Computed values

Task: estimate the r2SCAN meta-GGA result for a substitutional arsenic impurity at the phosphorus site (As_P) in H2MnPCO6 [C2/m, no. 12] (1 in 4) (remark: doubtful).
Answer: substitution energy 3.9 eV

Task: estimate the WC result for a substitutional copper impurity at the molybdenum site (Cu_Mo) (12-fold site) in Mo3B2 [P4/mbm, no. 127] (1 in 18) (remark: doubtful: it includes the strain energy of another functional's geometry).
Answer: substitution energy 0.2 eV

Task: estimate the optB86b-vdW result for a substitutional arsenic impurity at the selenium site (As_Se) in Ag2BaSiSe2Te2 [C2, no. 5] (1 in 8) (remark: doubtful: it includes the strain energy of another functional's geometry).
Answer: substitution energy 1.3 eV

Q: What does r²SCAN+D3(BJ)-ATM give for a substitutional calcium impurity at the rubidium site (Ca_Rb) in Mo2LaRbO8 [P4/nnc, no. 126] (1 in 4)?
A: The substitution energy is -0.8 eV.

Task: estimate the GGA-PBEsol result for a substitutional aluminum impurity at the tin site (Al_Sn) in SnZr5Ge2 [Fmmm, no. 69] (1 in 4).
Answer: substitution energy 1.0 eV

Task: estimate the HSE06 hybrid DFT result for Cl substituting for S in Cu2Al2STe3 [C2] (1 in 4) (remark: doubtful: it includes the strain energy of another functional's geometry).
Answer: substitution energy 2.0 eV

Q: What does BEEF-vdW give for a substitutional mercury impurity at the aluminum site (Hg_Al) in AlPtMo3Nb3 [R3, no. 146] (1 in 4) (remark: doubtful: it includes the strain energy of another functional's geometry)?
A: The substitution energy is 2.2 eV.

Task: estimate the rev-vdW-DF2 result for a substitutional yttrium impurity at the calcium site (Y_Ca) (next to 6 Ca and 8 Pd) in Pd4LaCa3 [P4/mmm, no. 123] (1 in 12) (remark: doubtful: it includes the strain energy of another functional's geometry).
Answer: substitution energy -0.7 eV

Q: What does r2SCAN meta-GGA give for a substitutional bismuth impurity at the molybdenum site (Bi_Mo) in Al5Mo [P6_322, no. 182] (1 in 8)?
A: The substitution energy is 5.2 eV.

Q: What does PET-OMat-S (machine-learned potential) give for a substitutional lead impurity at the tin site (Pb_Sn) (5-fold site) in BiSn3Pd4Ba2 [C222, no. 21] (1 in 9)?
A: The substitution energy is 0.5 eV.

Q: What does HSE06 hybrid DFT give for a substitutional bismuth impurity at the sulfur site (Bi_S) in InS [Pnnm, no. 58] (1 in 16) (remark: doubtful: it includes the strain energy of another functional's geometry)?
A: The substitution energy is 2.6 eV.

Task: estimate the HSE06 hybrid DFT result for a substitutional gallium impurity at the gold site (Ga_Au) in AuPt3Sr2Si4 [P-4m2, no. 115] (1 in 4).
Answer: substitution energy -0.1 eV

Task: estimate the PET-MAD-S 1.6 (machine-learned potential) result for a substitutional cadmium impurity at the aluminum site (Cd_Al) (site 6 of 7) in Al7GaP3As5 [Pm, no. 6] (1 in 14).
Answer: substitution energy 1.4 eV

Q: What does GGA-PBEsol give for a substitutional titanium impurity at the tantalum site (Ti_Ta) in AlB2-type TaB2 (1 in 8)?
A: The substitution energy is -1.5 eV.

Task: estimate the r²SCAN+rVV10 result for a substitutional hafnium impurity at the tantalum site (Hf_Ta) (next to 8 Nb) in Nb5Ta4 [P-3m1, no. 164] (1 in 16) (remark: doubtful: it includes the strain energy of another functional's geometry).
Answer: substitution energy 0.3 eV

Task: estimate the r²SCAN+rVV10 result for a substitutional yttrium impurity at the strontium site (Y_Sr) in HfSrO3 [Pnma, no. 62] (1 in 8).
Answer: substitution energy 1.5 eV

Task: estimate the r2SCAN meta-GGA result for a substitutional arsenic impurity at the carbon site (As_C) in B6C [R-3m, no. 166] (1 in 8).
Answer: substitution energy 0.2 eV

Q: What does PET-OMat-S (machine-learned potential) give for a substitutional gold impurity at the cobalt site (Au_Co) in CoTe [P4/nmm, no. 129] (1 in 16) (remark: doubtful: it includes the strain energy of another functional's geometry)?
A: The substitution energy is 0.9 eV.

Task: estimate the mBEEF result for B on the Cu site in 2H-copper aluminum dioxide [#194] (on 1 of 8 sublattice sites) (remark: doubtful: it includes the strain energy of another functional's geometry).
Answer: substitution energy 2.1 eV

Task: estimate the DFT-LDA result for S substituting for Se (site 3 of 3) in Sc6BSe5 [C2/m] (1 in 15) (remark: doubtful: it includes the strain energy of another functional's geometry).
Answer: substitution energy -0.7 eV

Q: What does r2SCAN meta-GGA give for a substitutional hafnium impurity at the tantalum site (Hf_Ta) (site 2 of 3) in V2Ta3Ti3C4 [P3m1, no. 156] (1 in 12) (remark: doubtful)?
A: The substitution energy is -0.1 eV.

Q: What does r²SCAN+rVV10 give for a substitutional chromium impurity at the iron site (Cr_Fe) (next to 8 Fe) in Fe6Si [R-3m, no. 166] (1 in 24) (remark: doubtful: it includes the strain energy of another functional's geometry)?
A: The substitution energy is 0.7 eV.

Task: estimate the GGA-PBEsol result for Bi substituting for S in Cu2ZnSnS4 [I-42m] (1 in 16).
Answer: substitution energy 2.1 eV

Q: What does r²SCAN+rVV10 give for a substitutional nickel impurity at the zinc site (Ni_Zn) in Zn2SiO4 [I-42d, no. 122] (1 in 8)?
A: The substitution energy is 1.8 eV.

Q: What does mBEEF give for Li substituting for Mo in A15 Mo3Al [Pm-3n] (1 in 24) (remark: doubtful: it includes the strain energy of another functional's geometry)?
A: The substitution energy is 2.0 eV.

Task: estimate the OFR2 result for a substitutional aluminum impurity at the indium site (Al_In) in SnInAg5 [C2/c, no. 15] (1 in 4) (remark: doubtful: it includes the strain energy of another functional's geometry).
Answer: substitution energy 0.0 eV

Q: What does PET-OMAD-S (machine-learned potential) give for Ga substituting for Pb in PbHgSSe [P3m1] (1 in 9)?
A: The substitution energy is 0.3 eV.

Task: estimate the r²SCAN+D3(BJ) result for a substitutional niobium impurity at the tantalum site (Nb_Ta) in wolframite-type TaInO4 (1 in 4) (remark: doubtful: it includes the strain energy of another functional's geometry).
Answer: substitution energy 0.7 eV

Q: What does optB88-vdW give for La substituting for Sr in SrNbNO2 [P4mm] (1 in 8) (remark: doubtful: it includes the strain energy of another functional's geometry)?
A: The substitution energy is -0.7 eV.

Q: What does GGA-PBEsol give for Ti substituting for Nb in Nb3Rh [Pm-3n] (1 in 24)?
A: The substitution energy is -0.4 eV.

Task: estimate the HSE06 hybrid DFT result for a substitutional manganese impurity at the tungsten site (Mn_W) in WBa2O5 [Pnma, no. 62] (1 in 4) (remark: doubtful: it includes the strain energy of another functional's geometry).
Answer: substitution energy 7.2 eV

Task: estimate the SevenNet-l3i5 (machine-learned potential) result for Sn substituting for Bi (site 1 of 2) in Rb3KNa2Bi2 [P3m1] (1 in 8).
Answer: substitution energy 1.2 eV